First-principles data

MgTiRh4Zn2 (P4/mmm, #123), Rh_Mg[0] defect, 32-site supercell by HSE -> density of states within about 0.4 eV of the Fermi energy 0.339 states/eV per atom
Ti2ZnN (P63/mmc), Al substituting for Zn, 1 in 8 by GGA-PBEsol -> density of states within about 0.4 eV of the Fermi energy 0.516 states/eV per atom
ordered HgAl1.5Ga0.5Se2 (Cm, #8) by LDA -> reciprocal of the direction-averaged inverse hole effective mass 0.411 m₀, formation energy referenced to the C2/m phases of HgGa2Se2 and HgAl2Se2 -7.539 meV per atom
SrZn5 (P6/mmm, #191), Cu_Zn defect (6-fold site), on 1 of 30 sublattice sites by r²SCAN -> density of states within about 0.4 eV of the Fermi energy 0.375 states/eV per atom
rock-salt YbAs by HSE -> density of states within about 0.4 eV of the Fermi energy 1.008 states/eV per atom
Pb2ZrSnO6 (R3, #146) by HSE -> atomic volume 14.0 Å3/atom
LiSr2AgO4 (P4/mmm, #123), Va_O[0] defect, 32-site supercell, all Δμ = 0 relative to the elemental phases by LDA (remark: doubtful: it includes the strain energy of another functional's geometry) -> defect formation enthalpy ΔH_f 2.60 eV
D022 TiAl3, W_Ti defect, on 1 of 9 sublattice sites by GGA-PBEsol -> density of states within about 0.4 eV of the Fermi energy 0.400 states/eV per atom
gamma-CuTi-type TiAg, Ta_Ti defect, on 1 of 16 sublattice sites by r²SCAN -> lattice constant a 2.906 angstrom, c lattice constant 8.128 angstrom, avg. dopant–NN distance (12 neighbors) 2.885 angstrom, atomic volume change ΔΩ/Ω_0 0.117 %
Y2ScIn2 (P4/mbm, #127), (100) slab, thickness t = 3.9 Å by BEEF-vdW -> E_vac − E_F 3.41 eV
TiNi3Al4 (I4/mmm), (100) surface, 3.9 Å film by SevenNet-0 (machine-learned potential) -> surface energy per unit area 1.52 J/m2
M-GdNbO4, (110) slab, thickness t = 4.8 Å by HSEsol -> ionization potential (IP) 7.09 eV